aqueous-phase scission of the silicon–oxygen bond in Si(OH)F2-OSiH3 (a molecular model for SiO2) by HF, 1 further explicit water, etchant at 1 mol/L, associative path by DLPNO-CCSD(T)/CBS//B3LYP-D4 plus ωB97M-V/SMD solvation (remark: this method missed its lab check; a structure keeps a stray imaginary mode) → ΔG(TS4) vs. separated reactants (Si–O cleavage, 25 °C) 30.4 kJ mol⁻¹
bare Mo(110) surface, F atom (bonded to Si) of intact adsorbed SiF2, coverage 0.89 per nm² by PBEsol ΔSCF on r2SCAN+rVV10 geometries (remark: not checked against measurements) → ΔBE(F 1s) vs. F bonded to Si in SiF2(g) (adsorbate-free surface work function Φ added) -3.07 eV
fluorinated wurtzite ZnO(10-10) with 11.9 F/nm², ligand transfer F* + WCl6 → Cl* + WFCl5, which hands Cl to a top Zn atom (originally bonded to 4 F and 1 O), 1.34 nm² cell by r2SCAN+rVV10 (remark: the surface is metastable, as it has a lower form) → product-state length of the new Cl-Zn bond 2.29 angstrom
ZrHfO4 (Pc, no. 7), Hf-site Au (Au(Hf)), net spin 0 μB at charge +1 and 1 μB at charge 0 by HISS → configuration coordinate displacement ΔQ for the +1/0 transition 4.58 amu^½ Å, maximum ionic displacement between the +1 and 0 charge states 0.56 angstrom
C on N's site with added H near the interface of Al2O3 on GaN(0001), 4.1 Å into the GaN from interface 1, the Ga face, (0001), of GaN against Al2O3 by HSE (remark: one site in one model; not checked against measurements) → hydrogen binding energy relative to the interstitial 5.1 Å inside GaN, with the Fermi level at the valence band maximum of GaN (positive if bound) 0.24 eV, H binding energy, interstitial reference 5.1 Å into the GaN (positive = bound), E_F at the GaN midgap 1.06 eV, H trapping energy relative to the H interstitial 5.1 Å into GaN (positive = bound), E_F = E_C of GaN 0.37 eV
I-transfer step from adsorbed Al(CH3)I to the Cu(111) surface, Al(CH3)I* → Al(CH3)* + I* by harmonic transition-state theory on RPBE//rev-vdW-DF2 (remark: a bond is so stretched that an adsorbate may be little more than its pieces) → log10 k_fwd (s⁻¹) at 200 °C 11.6, log10 k_fwd (s⁻¹) at 300 °C 11.7, log10 k_fwd (s⁻¹) at 400 °C 11.8
amorphous InGaZnO_x (In/Ga/Zn molar ratio 10/1/1), In atom (bonded to 5 O; to 6 O without the defect; 2.25 Å from the defect) at an O vacancy with one H 2.5 Å away (charge -1; as H on metal; the missing O was bonded to 2 In and 1 Ga; the metals nearest to the vacant site are In at 1.4 Å, Ga at 1.6 Å, In at 2.2 Å, In at 3.2 Å and In at 3.5 Å) by HSE06 on r2SCAN geometries (remark: such values missed their lab check, which had only other elements; a learned potential made the glass; metals trap two of the electrons, and in HSE06 such forms are almost never as stable as charge +1) → ¹¹⁵In nuclear quadrupole coupling constant (C_Q) 204 MHz
polar orthorhombic (Pca21) HfO2 with La on 6.25% of the cation sites and compensating vacancies on 1.56% of the O sites, (001) film at 0% biaxial strain, one quasi-random Hf30La2O63 cell, uniform polarization reversal with the polar and spacer layers swapping roles by HSE06 on r2SCAN+rVV10 geometries (remark: not checked against measurements; may be too low, as this method's own top may lie elsewhere) → polarization switching barrier 36.4 meV per formula unit
clean iridium (111) surface, ordered monolayer of the alcohol C4H10O (R-OH → RO* + ½ H2, R = butyl), 3.93 molecules per nm², 1 per cell by rev-vdW-DF2 (remark: not checked against measurements; a thicker slab probably binds a little more strongly) → SAM formation energy per molecule vs the unfunctionalized surface and gas-phase precursor (negative if exothermic) -0.30 eV, area-normalized reaction energy with respect to the uncoated substrate and the vapor (negative values favorable) -1.2 eV/nm²
Ru(0001), with a full layer of H in fcc hollows, N atom (bonded to 2 C and Al) of intact adsorbed Al(NMe2)3, coverage 0.99 per nm² by r2SCAN+rVV10 (remark: a bond of the surface opens) → shortest N–C bond length 1.44 angstrom, d_max(N–C) 1.45 angstrom, r(N-Al) 1.81 angstrom, z − z(top heavy atom of the adsorbate-free surface) 3.9 angstrom
monoclinic HfO2 (P21/c, no. 14), defect pair of Hf-site Nb and O-site C (Nb(Hf)–C(O)), charge -1, on the O site with 4 Hf at 2.14 to 2.25 Å, atom: C with 1 Nb at 1.92 Å and 3 Hf at 2.20 to 2.25 Å, part of the defect by r²SCAN → ground-state Bader charge of C -1.62 e
intermediate of the gas-phase ligand exchange YCp3 + Al(CH3)3 → Y(CH3)Cp2 + Al(CH3)2Cp, singlet, with both the old and the new bonds by ωB97X-D3(BJ) → entropy with respect to the infinitely separated reactants (298 K, 1 bar) -189.7 J/(mol K), Hirshfeld fragment charge (first reactant) 0.13 e
β-ZrF4(100), top Zr atom (originally bonded to 6 F) carrying 3 CH3COO (the surface has 3 F fewer), 1.54 nm² cell by r2SCAN+rVV10 → atomic charge of Zr from Bader analysis 2.89 e, Σq_Bader over the ligands -1.90 e, outward relaxation of the Zr atom 0.05 angstrom, smallest bond length linking the zirconium atom to the surface 2.08 angstrom, number of bonds anchoring the zirconium atom to the surface that remain 5
4H-SiC (P63mc), O on C's site, 4H polytype, charge +1, Cs symmetry, atom: the defect's O, with 3 Si as neighbours by PBEsol at r2SCAN's lattice → Einstein frequency along the stiffest axis (all other atoms fixed) 419 cm⁻¹
amorphous InGaZnO_x (In/Ga/Zn molar ratio 1/4/1), O atom (neighbours Ga at 1.80 Å (which has 4 O), In at 2.03 Å (5 O)), defect-free, quenched sample 2, 1 eV broadening, energy scale calibrated to ZnO's measured peak by r2SCAN with half a core hole (remark: not checked against measurements; a learned potential made the glass) → O K-edge absorption intensity at the top of peak 1 of 3 (as a cross section) 1.03 Mb, O K-edge absorption cross section at the 2nd of 3 peaks 0.88 Mb, O K-edge XANES peak cross-section (peak 3 of 3) 0.74 Mb
Pd at the Cu(111)/C-terminated 3C-SiC(-1-1-1) coincidence interface, one solute atom per 0.72 nm², matched at 13:9 surface cells, rotated by 13.9°, SiC strained by -1.4% and -1.4% by GGA-PBEsol (remark: the same calculation in r2SCAN missed its lab check; an idealized interface, with no sites tried inside the SiC; includes a transfer of charge that parted faces wouldn't have) → Rice-Wang change in cleavage work per impurity atom (negative when embrittling), impurity left on the SiC side of the cleaved interface 0.49 eV